DFT results

r2SCAN predicts that CmPt₂ [No. 227] has a largest sphere-integrated spin magnetisation of 6.87 μ_B.

r2SCAN predicts that CCe₂Co₂Ge₂ [No. 12] has a nearest-neighbour Co–C distance of 1.77 Å, a nearest-neighbour Co–Ge distance of 2.39 Å and a nearest-neighbour Ce–C distance of 2.67 Å.